Computed values

Q: What does DFT (PBEsol) give for HfTa4C5 (space group C2/m)?
A: The N(E) within ~0.4 eV of EF is 0.283 states/eV per atom.

Q: What does DFT (PBEsol) give for Cd substituting for Al in RuCuAl4 (space group I422) (25% Cd) (remark: doubtful: the cells may differ in a second way, such as a distortion that only some of them made, so their differences needn't come from the stated change)?
A: The N(E) within ~0.4 eV of EF is 0.430 states/eV per atom.

Q: What does r2SCAN+rVV10 give for v_S⁰ (site 2 of 3) in Sn2S3Te (space group P3m1) (24-atom cell)?
A: The N(E) within ~0.4 eV of EF is 0.238 states/eV per atom.

Q: What does DFT-LDA give for Ti2VPt (space group Fm-3m)?
A: The N(E) within ~0.4 eV of EF is 1.033 states/eV per atom and the maximum local spin moment is 0.000 μB.

Q: What does r2SCAN meta-GGA give for Fe_Ni in PtNiSi2 (space group Pmn21) (1 in 8)?
A: The N(E) within ~0.4 eV of EF is 0.246 states/eV per atom.

Q: What does PW91 give for W_Na in NaGa4 (space group I4/mmm) (1 in 5)?
A: The N(E) within ~0.4 eV of EF is 0.329 states/eV per atom.

Task: estimate the r2SCAN+D3(BJ)-ATM result for GaB5Sb3As3 (space group Cm).
Answer: N(E) within ~0.4 eV of EF 0.051 states/eV per atom

Q: What does r2SCAN+SOC give for Ge_Ga (4-fold site) in Pt3Ga7 (space group Im-3m) (1 in 28)?
A: The N(E) within ~0.4 eV of EF is 0.226 states/eV per atom.

Task: estimate the r2SCAN meta-GGA result for beta-Ag2Te (remark: doubtful).
Answer: N(E) within ~0.4 eV of EF 0.038 states/eV per atom

Q: What does DFT (PBEsol) give for WMo (space group C2/m)?
A: The N(E) within ~0.4 eV of EF is 0.566 states/eV per atom.

Q: What does rev-vdW-DF2 give for Ti_Nb in YNbSe4 (space group P2/m) (1 in 4)?
A: The N(E) within ~0.4 eV of EF is 0.270 states/eV per atom.

Q: What does LAK give for TaSn3Se8 (space group P2/m)?
A: The N(E) within ~0.4 eV of EF is 0.180 states/eV per atom.

Q: What does DFT (PBE) give for Sc_Y in La3YAs4 (space group I4/mmm) (1 in 4)?
A: The N(E) within ~0.4 eV of EF is 0.143 states/eV per atom.

Q: What does AM05 give for Lu_Th in ThPt2 (space group Fd-3m) (1 in 8)?
A: The N(E) within ~0.4 eV of EF is 0.668 states/eV per atom.

Q: What does DFT (PBE) give for O substituting for C (next to 6 Mo) in WMo3C4 (space group P63/mmc) (1 in 16)?
A: The N(E) within ~0.4 eV of EF is 0.304 states/eV per atom.

Q: What does rSCAN give for v_Co⁰ in L21 Co2CrSi (32-atom cell)?
A: The N(E) within ~0.4 eV of EF is 0.486 states/eV per atom, the DOS spin polarization near EF is 95.08 %, the total magnetization of the cell is 29.02 μB and the maximum local spin moment is 2.103 μB.

Q: What does LAK give for Mg3Zr3Tl2 (space group Amm2)?
A: The N(E) within ~0.4 eV of EF is 0.643 states/eV per atom.

Task: estimate the DFT (PBE) result for Sb_Se in TaNbSe2Te2 (space group P-6m2) (1 in 8).
Answer: N(E) within ~0.4 eV of EF 0.736 states/eV per atom

Task: estimate the DFT (PBEsol) result for Co_Ni (site 1 of 4) in MnFe2Ni9 (space group P4/mmm) (11.1% Co).
Answer: N(E) within ~0.4 eV of EF 0.864 states/eV per atom, DOS spin polarization near EF -30.53 %, total magnetization of the cell 15.09 μB and maximum local spin moment 3.138 μB

Task: estimate the DFT (PBE) result for W_Ge⁰ in WGeSi (space group I4mm) (27-atom cell).
Answer: N(E) within ~0.4 eV of EF 0.325 states/eV per atom

Task: estimate the DFT (PBEsol) result for Pb substituting for Ti (site 3 of 3) in HfTi5N6 (space group P2/m) (20% Pb).
Answer: N(E) within ~0.4 eV of EF 0.344 states/eV per atom

Q: What does r2SCAN+D3(BJ)-ATM give for Au substituting for Ag (next to 12 Ag) in Ag3Al4 (space group I4/mmm) (1 in 15)?
A: The N(E) within ~0.4 eV of EF is 0.286 states/eV per atom.

Q: What does PW91 give for ZrTa2Mo3C6 (space group P2/m)?
A: The N(E) within ~0.4 eV of EF is 0.418 states/eV per atom.

Task: estimate the DFT (PBEsol) result for B2 NiAl (space group Pm-3m).
Answer: N(E) within ~0.4 eV of EF 0.428 states/eV per atom

Task: estimate the r2SCAN meta-GGA result for a neutral C interstitial in delta-WN (space group P-6m2) (36-atom cell).
Answer: N(E) within ~0.4 eV of EF 0.440 states/eV per atom

Q: What does PBE+D3(BJ) give for Sc substituting for Zr in ZrNbS3Te (space group P3m1) (1 in 4)?
A: The N(E) within ~0.4 eV of EF is 0.653 states/eV per atom.

Task: estimate the r2SCAN meta-GGA result for P_Ge (next to 4 Sn) in Sn3Ge2Si (space group P3m1) (25% P).
Answer: N(E) within ~0.4 eV of EF 0.171 states/eV per atom

Q: What does DFT (PBEsol) give for v_Al⁰ in W2AlN (space group P63/mmc) (32-atom cell)?
A: The N(E) within ~0.4 eV of EF is 0.540 states/eV per atom.

Task: estimate the DFT (PBEsol) result for PdNi (space group R-3m).
Answer: N(E) within ~0.4 eV of EF 1.501 states/eV per atom, DOS spin polarization near EF -56.59 % and maximum local spin moment 0.843 μB

Task: estimate the DFT-LDA result for B substituting for C in TiNbC2 (space group R-3m) (1 in 14).
Answer: N(E) within ~0.4 eV of EF 0.318 states/eV per atom

Task: estimate the GFN1-xTB (tight binding) result for v_Ge⁰ (next to 1 C) in Ge3C (space group P63mc) (32-atom cell).
Answer: N(E) within ~0.4 eV of EF 0.211 states/eV per atom

Task: estimate the DFT (PBEsol) result for v_Si⁰ in WSiC2 (space group P63mc) (32-atom cell).
Answer: N(E) within ~0.4 eV of EF 0.365 states/eV per atom